With rVV10, we obtain for a two-dimensional crystal of Mo2STe3 (space group C2/m) (3-layer stack) (remark: doubtful) an E_vac − E_VBM of 4.93 eV.

With GGA-PBEsol, we obtain for LiFeSnPbO6 (space group R3) a D(E) averaged from about 0.4 eV below to about 0.4 eV above EF of 0.394 states/eV per atom, a spin polarization near the Fermi level of -51.10 % and a largest on-site spin moment of 1.450 Bohr magnetons.

With GGA-PBEsol, we obtain for Ca3LaPd4 (space group P4/mmm) a D(E) averaged from about 0.4 eV below to about 0.4 eV above EF of 0.382 states/eV per atom.

With r²SCAN, we obtain for Pd5Ni2 (space group I4/mmm) a D(E) averaged from about 0.4 eV below to about 0.4 eV above EF of 1.221 states/eV per atom, a spin polarization near the Fermi level of -41.83 % and a largest on-site spin moment of 0.851 Bohr magnetons.

Calculations on CsRb3Gd4Se8 (space group R-3m) with PET-OMat-S (machine-learned potential) yield a GH of 19.90 GPa, a Young's modulus (Voigt–Reuss–Hill average) of 49.94 GPa, an elastic tensor component C11 of 64.38 GPa, an elastic tensor component C12 of 19.00 GPa, an elastic tensor component C13 of 19.56 GPa and an elastic tensor component C33 of 60.56 GPa.

With GGA-PBEsol, we obtain for Hf3ZrN3 (space group R3m) a D(E) averaged from about 0.4 eV below to about 0.4 eV above EF of 0.435 states/eV per atom.

Calculations on the (100) surface of SrS3 (space group Aea2) (6.7 Å film) with GGA-PBEsol yield a surface energy of 0.31 J/m2.

With HSE12, we obtain for a (100) slab of BaHfWN4 (space group P21/m) (thickness t = 10.8 Å) a calculated E_gap of 2.67 eV.

With GGA-PBEsol, we obtain for a Cl-on-Sn substitution in antiperovskite Ca3SnO (space group Pm-3m) (1/7 substitution) a ΔE_sub of 1.37 eV.

With GGA-PBEsol, we obtain for Pd2Cu9Au3 (space group I4/mmm) an enthalpy of formation of 0.06 eV/atom.

With r²SCAN, we obtain for an Ir-on-Cu substitution in theta-Al2Cu (25% Ir substitution) an a of 6.014 Å, a c-axis lattice parameter of 4.895 Å, an average distance from the dopant site to its 10 nearest neighbors of 2.544 Å and a lattice volume change on a per-atom basis of 2.461 %.

Calculations on V (space group Fd-3m) with v2-sregTM yield a D(E) averaged from about 0.2 eV below to about 0.2 eV above EF of 1.474 states/eV per atom.

With GGA-PBEsol, we obtain for PdNiCu2 (space group R-3m) a D(E) averaged from about 0.2 eV below to about 0.2 eV above EF of 0.748 states/eV per atom, an avg. Fermi velocity vF of 4.024 10⁵ m/s, a GH of 75.62 GPa, a Young's modulus (Voigt–Reuss–Hill average) of 200.5 GPa, an elastic tensor component C11 of 319.6 GPa and an elastic tensor component C12 of 132.2 GPa.

With GGA-PBEsol, we obtain for a (001) slab of γ-LiFeO2 (space group I41/amd) (thickness t = 6.1 Å) a D(E) averaged from about 0.2 eV below to about 0.2 eV above EF of 0.408 states/eV per atom, a spin polarization near the Fermi level of -43.71 % and a largest on-site spin moment of 3.515 Bohr magnetons.

Calculations on a (100) slab of Rh2InSn (space group I4/mmm) (thickness t = 6.5 Å) with SCAN+rVV10 yield a surface energy of 1.22 J/m2.

With r²SCAN, we obtain for a (100) slab of antiperovskite Sr3GeO (space group Pnma) (thickness t = 10.6 Å) a surface energy of 0.64 J/m2.